DFT results

Task: estimate the PBE result for a neutral Br$_{\mathrm{i}}$ center in trigonal KInBr$_2$ in P$\bar{3}$m1 (36-atom cell).
Answer: total spin magnetic moment of the cell 1 μ_B and largest on-site spin moment 0.080 μ_B

Task: estimate the LAK result for a neutral V$_{\mathrm{N}}$ center in γ-Si$_3$N$_4$ in Fd$\bar{3}$m (28-atom cell) (remark: doubtful: the moment doesn't fit the electron count, so bands are partly filled on this k-mesh).
Answer: total spin magnetic moment of the cell 0.500 μ_B and largest on-site spin moment 0.115 μ_B

Q: What does PBEsol give for a neutral Sc vacancy in ScTaO4 in Cmmm (under -3% of biaxial strain in the (100) plane ({110} on the underlying tetragonal axes), 24-atom cell) (remark: doubtful)?
A: The total spin magnetic moment of the cell is 3 μ_B.

Q: What does LDA give for Mo substituting for Al (site 3 of 3) in Al3GaO6 in R3 (1 in 12)?
A: The total spin magnetic moment of the cell is 3 μ_B and the largest on-site spin moment is 2.806 μ_B.

Task: estimate the HSE03 result for Sb substituting for Ge in Cu2FeGeS4 in I-42m (1 in 4) (remark: not the ground state).
Answer: total spin magnetic moment of the cell 16.5 μ_B and largest on-site spin moment 3.361 μ_B

Q: What does PBEsol+D3(BJ) give for an In$_{\mathrm{Cd}}$ center in trigonal CdZn$_5$STe$_5$ in P3m1 (1 in 4) (remark: doubtful: the moment doesn't fit the electron count, so bands are partly filled on this k-mesh)?
A: The total spin magnetic moment of the cell is 0.574 μ_B and the largest on-site spin moment is 0.068 μ_B.

Q: What does r2SCAN give for an Al$_{\mathrm{Ti}}$ center (site 4 of 4) in monoclinic TiO$_2$ in C2 (25% Al)?
A: The total spin magnetic moment of the cell is 1 μ_B and the largest on-site spin moment is 0.419 μ_B.

Q: What does PBEsol give for a neutral N vacancy (next to 3 Al and 1 Sc) in ScAlN2 in P3m1 (36-atom cell)?
A: The total spin magnetic moment of the cell is 1 μ_B and the largest on-site spin moment is 0.095 μ_B.

Q: What does r2SCAN give for a neutral Si vacancy (site 2 of 2) in TiSi3C4 in Pmm2 (32-atom cell)?
A: The total spin magnetic moment of the cell is 2 μ_B and the largest on-site spin moment is 0.248 μ_B.

Task: estimate the r2SCAN result for a Br$_{\mathrm{S}}$ center (site 2 of 2) in alpha-NaS (16.7% Br) (remark: doubtful).
Answer: total spin magnetic moment of the cell 0.200 μ_B and largest on-site spin moment 0.097 μ_B

Task: estimate the SCAN result for a neutral V$_{\mathrm{Al}}$ center (site 2 of 6) in monoclinic Al$_6$N$_5$P in Cm (36-atom cell).
Answer: total spin magnetic moment of the cell 1 μ_B and largest on-site spin moment 0.499 μ_B

Task: estimate the rev-vdW-DF2 result for a N$_{\mathrm{O}}$ center in cubic perovskite BaZrO$_3$ (16.7% N).
Answer: total spin magnetic moment of the cell 1 μ_B and largest on-site spin moment 0.518 μ_B

Task: estimate the RPBE result for a N$_{\mathrm{O}}$ center in alpha-cristobalite GeO$_2$ in P4$_1$2$_1$2 (1 in 16).
Answer: total spin magnetic moment of the cell 1 μ_B and largest on-site spin moment 0.587 μ_B

Q: What does TPSS give for As substituting for C (site 8 of 8) in TiSiC2 in Cm (1 in 24)?
A: The total spin magnetic moment of the cell is 0.981 μ_B and the largest on-site spin moment is 0.127 μ_B.

Q: What does PBEsol give for a Sb$_{\mathrm{Sn}}$ center in monoclinic SnMgO$_2$ in P2$_1$/m (1 in 8) (remark: doubtful: the moment doesn't fit the electron count, so bands are partly filled on this k-mesh)?
A: The total spin magnetic moment of the cell is 0.555 μ_B and the largest on-site spin moment is 0.024 μ_B.

Q: What does vdW-DF-C09 give for a neutral V$_{\mathrm{La}}$ center in monoclinic LaTaO$_4$ in C2/c (24-atom cell)?
A: The total spin magnetic moment of the cell is 3 μ_B and the largest on-site spin moment is 0.596 μ_B.